Computed values

hexagonal lanthanum oxide (P3̄m1), substitutional C on the O site, μ_tot(q = +5) = 1 μB, μ_tot(q = +4) = 0 μB, q = +5 in a metastable atomic configuration by HISS (remark: it has rearranged away from the named sites; one charge is never the lowest (negative U); an unsure charge correction; such barriers missed their lab check, and real ones can be far lower) -> Marcus capture barrier (electron capture at charge +5) 1.56 eV
gaseous LuBr2, name: lutetium dibromide by G0W0@ωB97X-D3(BJ)//ωB97X-D3(BJ) (remark: not checked against measurements) -> binding energy of occupied level 7 (counted from the highest, with levels of like energy grouped) 17.6 eV, binding energy of occupied level 8 (counted from the highest, with levels of like energy grouped) 23.2 eV, binding energy of occupied level 9 (counted from the highest, with levels of like energy grouped) 23.5 eV, binding energy of occupied level 10 (counted from the highest, with levels of like energy grouped) 37.3 eV
m-hafnium oxide, substitutional Ta on the Hf site complexed with substitutional Si on the Hf site, charge 0, spin 1/2, about C1 symmetry, nucleus: O with 1 Si at 1.67 Å and 2 Hf at 2.11 to 2.17 Å, 1.67 Å from the atom with the most spin by HSE06 -> net p spin on the atom (in its PAW sphere) 0.041 electrons
HZO (HfZrO₄) (Pc), substitutional W on the Hf site complexed with substitutional Mg on the Hf site, polar orthorhombic phase, Hf and Zr in alternate (001) planes, charge -2, spin 1, about C1 symmetry, nucleus: Zr with 7 O at 2.03 to 2.26 Å, 3.4 Å from the atom with the most spin by HSE06 (remark: not checked against measurements) -> quadrupole coupling eQVzz/h of ⁹¹Zr -19.6 MHz, field-gradient asymmetry η 0.82
amorphous InZnO_x (In/Zn = 1/1), Zn atom (bonded to 4 O at 1.95 to 2.07 Å) (the lower in coupling of 2 such), quenched, defect-free, sample ID 5 by r2SCAN (remark: such values missed their lab check; a learned potential made the glass) -> quadrupole coupling C_Q of ⁶⁷Zn -22.8 MHz, field-gradient asymmetry η 0.32
N₂H₄(a) → NH₂NH(a) + H(a) on Ru(0001) precovered with 1.3 1,5-COD/nm², 1.59 nm² cell, cod: 1,5-cyclooctadiene by optB88-vdW//rev-vdW-DF2 (remark: not checked against measurements) -> reaction energy (each species adsorbed separately) -0.84 eV
Hf₀.₅Zr₀.₅O₂/SiO₂ (IL)/Si(001), Si atom (bonded to 4 O at 1.60 to 1.68 Å; 2.2 Å from the defect's centre; 1.0 Å into the amorphous SiO2 from the SiO2/Hf0.5Zr0.5O2 interface nearest the channel's lower face) at interstitial H (charge +1; 1.0 Å into the amorphous Hf0.5Zr0.5O2 from the SiO2/Hf0.5Zr0.5O2 interface nearest the channel's lower face) in a stack by HSE06 (remark: one small model of the interface) -> intrinsic-atomic-orbital (IAO) charge of Si (ground state) 1.79 e
Rh (Fm-3m), Os migration by the vacancy mechanism, on Rh's site, paired with a vacancy of Rh by RPBE on r2SCAN geometries (remark: the same calculation in r2SCAN missed its lab check on differences between solutes) -> activation energy of diffusion with equilibrium vacancies 4.15 eV, activation energy of diffusion at a fixed vacancy concentration 2.39 eV
dissociation of adsorbed CH₃C(CH₂)NH into adsorbed CH₂C(CH₂)NH and H on the Hf/N-terminated HfN(100) surface by optB88-vdW//rev-vdW-DF2 (remark: not checked against measurements) -> reaction energy (each species adsorbed separately) -0.24 eV
ferroelectric o-phase (Pca21) ZrO₂ (001) layer between two grounded W (110) contacts, 8 cation planes thick, bcc W strained to fit the film, abrupt single-domain model, polarization counted from cubic fluorite, with 1/2 O removed and 1/2 F added for each outermost cation at its top interface, polarized away from the top interface, at the interface that the polarization points away from by r2SCAN+rVV10 (remark: not checked against measurements) -> areal density of contacts from the film's Zr to the electrode's W 22.5 per nm², shortest length of contacts from the film's Zr to the electrode's W 2.96 Å, mean length of contacts from the film's Zr to the electrode's W 3.49 Å
rock salt Al0.67Sc0.33N with As on 4.17% of the anion sites, relaxed lattice parameters and positions (zero stress), one Al₃₂Sc₁₆N₄₆As₂ SQS, no configurational averaging by HSE06 on r2SCAN+rVV10 geometries (remark: this method missed its lab check) -> calculated band gap (counting any defect levels) 1.46 eV
zircon-type hafnium silicate, substitutional Co on the Hf site, spin-polarized, total moment 5 μB at charge state 0 and 4 μB at charge state -1 by DD-r2SCAN -> transition level above valence band (0/-1) 1.62 eV, transition level below conduction band (0/-1) 6.96 eV
CH₂CNH* on Co/Si-terminated CoSi₂(110) by rev-vdW-DF2 (remark: this method missed its lab check on binding energies) -> harmonic free energy of adsorption at 10 Pa (200 °C) -0.98 eV, harmonic free energy of adsorption at 10 Pa (300 °C) -0.69 eV, harmonic free energy of adsorption at 10 Pa (400 °C) -0.41 eV
Si(111) surface with each topmost Si atom capped by one OH, C atom (in CH3; bonded to 3 H, and to Si of the surface) of reacted InMe3 (split into C2H7InO (with OH from the slab, with no bond to the surface) and CH3 (on Si)), at a coverage of 0.87/nm² by r2SCAN ΔSCF on r2SCAN+rVV10 geometries (remark: its lab check passed, but had no case like this; an idealized termination; other products may be lower) -> core-level C 1s binding energy (from the vacuum level of the adsorbate-free surface, calibrated to one measured line) 288.46 eV
amorphous In-Ga-Zn-O (In:Ga:Zn = 1:3:2), O atom (bonded to 1 Ga and 3 Zn at 1.87 to 2.15 Å), quenched, defect-free, sample ID 6 by HSE06 on r2SCAN geometries (remark: such values missed their lab check; a learned potential made the glass) -> quadrupole coupling C_Q of ¹⁷O 2.72 MHz
Lu-doped rutile TiO₂ with 1 Lu replacing Ti and 1 interstitial H per 16 formula units, lowest in energy of the arrangements tried, relaxed to σij = 0, P1 space group, indexed on the ideal rutile cell with a ≤ b by LDA (remark: the same calculation in PBEsol on the r2SCAN+rVV10 structure missed its lab check; the rutile cell can't hold a distortion that may lower it) -> optical permittivity along a 6.93, optical permittivity along b 7.00, optical permittivity along c 8.18
Zn₂SnO₄ (P₄₁₂₂) doped to 1.5×10²¹ cm⁻³ with Hf on the Zn sublattice (6.25% of sites), supercell with periodic neutral dopants, first shell 6 O, lattice vectors of the undoped host (r2SCAN), local symmetry 2 by r2SCAN (remark: the same calculation in HSE06 missed its lab check; another form is close in energy, and other methods may prefer it) -> change from spin-orbit coupling in the optical effective mass (undoped host with as many electrons in rigid bands) 0.0 %
wurtzite AlN (P63mc), Hf on Al's site next to a vacancy of N, net spin 1 μB at charge -1 and 0 μB at charge -2 by r2SCAN (remark: such values missed their lab check) -> emission width at 0 K (hole capture at charge -2) 0.50 eV
(101) surface of α-cristobalite SiO₂ bearing 2.4 trimethylsiloxy and 2.4 OH groups per square nanometer, C atom (bonded to 3 H and Al; one of 2 alike) of intact adsorbed AlHMe2, at a coverage of 0.61/nm² by r2SCAN+rVV10 (remark: one of several forms of this termination) -> shortest bond length C-H 1.09 Å, longest bond length C-H 1.10 Å, bond length C-Al 1.97 Å, height above the adsorbate-free surface's top heavy atom -0.7 Å
monoclinic (P21/c) ZrO2 with Ba on 6.25% of the cation sites and W on 6.25% of the cation sites, stress-free, one quasi-random Zr28Ba2W2O64 cell by PBEsol (remark: not checked against measurements) -> energy relative to the polar Pca21 phase -28.1 meV per formula unit
β-Si₃N₄ (0001) surface without adsorbates, surface Si atom (bonded to 3 N, and to C of the adsorbate; 0.2 Å below the adsorbate-free surface's top heavy atom) beside reacted SiHMe3 (split into C2H7Si (on N and Si) and CH3 (on Si)), at a coverage of 0.67/nm² by r2SCAN+rVV10 (remark: the surface is metastable, as it has a lower form; other products may be lower) -> shortest bond length Si-N 1.74 Å, longest bond length Si-N 1.81 Å, bond length Si-C (to the adsorbate) 1.84 Å
gallium phosphide (GaP), substitutional Zn on the Ga site complexed with substitutional Cd on the Ga site, charge -1, spin 1/2, about Cs symmetry, nucleus: P with 3 Ga at 2.33 to 2.35 Å and 1 Cd at 2.51 Å, 4.07 Å from the atom with the most spin by PBEsol on HSE06 geometries (remark: the isotropic part lacks core polarization; in a test radical the isotropic part was over 25% off the all-electron value) -> isotropic ³¹P hyperfine coupling a 31.9 MHz, axial ³¹P hyperfine coupling b (A∥ = a + 2b) 27.5 MHz
CH3 adsorbed on Si-terminated IrSi(011) (axes b < a < c) precovered with 2.5 CH2CHCH2 per nm², A = 1.57 nm² by rev-vdW-DF2 (remark: this method missed its lab check on clean surfaces; the layer rearranges into a higher form than its reference, and a lower one may exist) -> adsorption energy (negative if bound) -2.32 eV, change in adsorption energy from the clean surface (positive if weaker) 0.38 eV
gas-phase dissociative electron attachment e⁻ + NbF4(NHtBu) → NbF3(NHtBu) + F⁻ by B2GP-PLYP-D3(BJ)//ωB97X-D3(BJ) (remark: not checked against measurements) -> thermochemical threshold energy at 0 K 1.93 eV